First-principles data

[r2SCAN+rVV10] PdPtTe2 (space group R3m): density = 10.14 g/cm³, cohesive energy = 4.22 eV/atom, states at Fermi level = 0.456 per eV per atom
[DFT (PBE)] monoclinic NaVSe2 (space group #13): density = 4.58 g/cm³, energy above competing phases = -4 meV/atom, cohesive energy = 3.80 eV/atom, states at Fermi level = 0.55 per eV per atom [experiment: NaVSe2 (type II, NaCrS2 type, R-3m): density 4.63 g/cm³ (300 K, X-ray density, X-ray diffraction)]
[r2SCAN meta-GGA] tetragonal potassium hexachloropalladate(IV) (space group #139): density = 2.91 g/cm³, energy above competing phases = 108 meV/atom, cohesive energy = 2.80 eV/atom
[r2SCAN+rVV10] tetragonal lead(IV) sulfide (space group #140): density = 6.42 g/cm³, energy above competing phases = 27 meV/atom, cohesive energy = 3.51 eV/atom
[r2SCAN meta-GGA] tetragonal RbCuZnS2 (space group #87): density = 4.06 g/cm³, energy above competing phases = 68 meV/atom, cohesive energy = 3.27 eV/atom [experiment: RbCuZnS2 (tetragonal, I4/mmm): density 4.34 g/cm³ (X-ray density)]
[r2SCAN+rVV10] rucklidgeite (PbBi2Te4): density = 7.78 g/cm³, energy above competing phases = -2 meV/atom, cohesive energy = 2.94 eV/atom [experiment: density 7.93 g/cm³ (trigonal, X-ray density)]
[DFT (PBE)] tetragonal LiSrNbS4 (space group #82): density = 2.95 g/cm³, energy above competing phases = 57 meV/atom, cohesive energy = 4.55 eV/atom
[r2SCAN meta-GGA] hexagonal ZrTa3N3 (space group #186): density = 13.20 g/cm³, energy above competing phases = 125 meV/atom, cohesive energy = 7.53 eV/atom, states at Fermi level = 0.24 per eV per atom
[r2SCAN meta-GGA] tetragonal Pt3Ga (space group #123): density = 18.25 g/cm³, energy above competing phases = 110 meV/atom, cohesive energy = 5.34 eV/atom, states at Fermi level = 0.43 per eV per atom
[r2SCAN+rVV10] orthorhombic TiSnS3 (space group #62): density = 3.87 g/cm³, cohesive energy = 4.61 eV/atom
[r2SCAN meta-GGA] hexagonal BaHgSn (space group #194): density = 7.39 g/cm³, states at Fermi level = 0.09 per eV per atom
[r2SCAN+U] triclinic MgNiF5 (space group #2): density = 3.11 g/cm³, energy above competing phases = 64 meV/atom
[r2SCAN meta-GGA] KIr2Ge2 (space group P4/mmm): density = 9.33 g/cm³, cohesive energy = 4.92 eV/atom, states at Fermi level = 0.239 per eV per atom
[r2SCAN+rVV10] trigonal KAu3Po2 (space group #164): density = 9.02 g/cm³, energy above competing phases = 141 meV/atom, cohesive energy = 3.05 eV/atom
[r2SCAN+U] V3O5 (space group Cc): density = 4.69 g/cm³ [experiment: V3O5 (P2/c): density 4.73 g/cm³]
[r2SCAN meta-GGA] Pd13Te5 (space group I4/m): density = 10.47 g/cm³, energy above competing phases = 32 meV/atom, cohesive energy = 3.85 eV/atom, states at Fermi level = 0.51 per eV per atom
[r2SCAN+rVV10] monoclinic BeBO2Br (space group #4): density = 2.69 g/cm³, energy above competing phases = 79 meV/atom, cohesive energy = 5.66 eV/atom
[r2SCAN+U] SrMnTc2O6 (space group Pmc21): density = 6.21 g/cm³, energy above competing phases = 48 meV/atom
[r2SCAN meta-GGA] Rb2OsO4 (space group P-62m): density = 5.70 g/cm³, energy above competing phases = -39 meV/atom, cohesive energy = 4.54 eV/atom
[DFT (PBE)] tetragonal Li2NiBN (space group #129): density = 3.64 g/cm³, energy above competing phases = 36 meV/atom, cohesive energy = 4.46 eV/atom, states at Fermi level = 0.14 per eV per atom
[r2SCAN meta-GGA] Lu2HfO5 (space group C2/c): density = 9.32 g/cm³, energy above competing phases = 58 meV/atom, cohesive energy = 7.45 eV/atom
[r2SCAN+rVV10] rhombohedral Sc2CO (space group #166): density = 4.12 g/cm³, cohesive energy = 6.92 eV/atom
[r2SCAN+rVV10] orthorhombic SnIF (space group #62): density = 5.13 g/cm³, energy above competing phases = 52 meV/atom, cohesive energy = 3.37 eV/atom
[DFT (PBE)] SrPb (space group Cmcm): density = 6.54 g/cm³, energy above competing phases = -50 meV/atom, cohesive energy = 2.83 eV/atom, states at Fermi level = 0.44 per eV per atom
[r2SCAN+rVV10] trigonal manganese selenide (space group #164): density = 4.59 g/cm³, energy above competing phases = 66 meV/atom, cohesive energy = 3.95 eV/atom [experiment: MnSe (Fm-3m): density 5.45 g/cm³; MnSe (α, Fm-3m): cohesive energy 697.5 kJ/mol, or 3.615 eV per atom (298 K, mass spectrometry)]
[r2SCAN meta-GGA] rhombohedral RbBiO3 (space group #148), spin polarisation off: density = 6.19 g/cm³, cohesive energy = 3.57 eV/atom
[DFT (PBE)] Zr2V3N3 (space group C2): density = 6.56 g/cm³, energy above competing phases = 73 meV/atom, cohesive energy = 6.72 eV/atom, states at Fermi level = 0.76 per eV per atom
[r2SCAN meta-GGA] orthorhombic TlMnO4 (space group #62): density = 5.73 g/cm³, energy above competing phases = 112 meV/atom, cohesive energy = 4.00 eV/atom
[r2SCAN+rVV10] monoclinic Ba2(OH)4·3H2O (space group #6): density = 3.37 g/cm³, energy above competing phases = 44 meV/atom, cohesive energy = 4.04 eV/atom
[r2SCAN meta-GGA] orthorhombic Zn2NBr (space group #33): density = 5.17 g/cm³, energy above competing phases = -105 meV/atom, cohesive energy = 2.78 eV/atom
[r2SCAN meta-GGA] orthorhombic TaPtB (space group #63): density = 17.02 g/cm³, energy above competing phases = 2 meV/atom, cohesive energy = 7.39 eV/atom, states at Fermi level = 0.29 per eV per atom
[r2SCAN+D4] orthorhombic carbon tetrachloride (space group #63): density = 2.02 g/cm³